DFT results

Compound	Symmetry	Case	Functional	ε_⊥ (normal to the (110) plane) [%]
CuBS₂	I4̄2d	(110)-plane biaxial strain: +3%	r2SCAN meta-GGA	-1.520
cooperite (PtS)	-	(110)-plane biaxial strain: -0.8%	HSE06 hybrid DFT	1.312
PbHgSe₂	P4̄m2	(110)-plane biaxial strain: +1%	HSE06 hybrid DFT	-1.694
tetragonal rutile SnO₂	-	(110)-plane biaxial strain: +1.2%	r2SCAN meta-GGA	-0.454
ZnMgTe₂	I4̄2d	(110)-plane biaxial strain: +0.5%	HSE06 hybrid DFT	-0.406
ScAl5N6	P-4m2	+1.6% biaxial strain in the (110) plane	r2SCAN meta-GGA	-1.895
Zr2Si2TeSe	P4mm	+2% biaxial strain in the (110) plane	r2SCAN meta-GGA	-0.590
chalcopyrite CdGeP₂	I4̄2d	(110)-plane biaxial strain: -1%	HSE06 hybrid DFT	0.700
BaAuIn3	I4mm	-2% biaxial strain in the (110) plane	r2SCAN meta-GGA	2.048
Au₂VNb	P4/mmm	(110)-plane biaxial strain: -0.75%	r2SCAN meta-GGA	1.104
TiGeO₄	I4̄m2	(110)-plane biaxial strain: -1.2%	r2SCAN meta-GGA	1.244
Cu₂AgSbTe₄	I4̄2m	(110)-plane biaxial strain: +0.75%	r2SCAN meta-GGA	-0.630
stannite SnCdAg₂Se₄	-	(110)-plane biaxial strain: +3%	r2SCAN meta-GGA	-2.893
Zn2SSe	I-42d	-1% biaxial strain in the (110) plane	HSE06 hybrid DFT	0.758
Al₂ZnSc₃	P4/mmm	(110)-plane biaxial strain: -3%	r2SCAN meta-GGA	1.238
RuO2	P42/mnm	+1.5% biaxial strain in the (110) plane	r2SCAN meta-GGA	-0.712
AlN	P4₂/mnm	(110)-plane biaxial strain: -2%	r2SCAN meta-GGA	1.185
Cd₂SSe	P4̄m2	(110)-plane biaxial strain: +3%	r2SCAN meta-GGA	-4.625
Bi2OS2	P4/nmm	+1.5% biaxial strain in the (110) plane	HSE06+D3	-0.481
Ag₅BrI₄	I4/mmm	(110)-plane biaxial strain: -1%	r2SCAN meta-GGA	1.070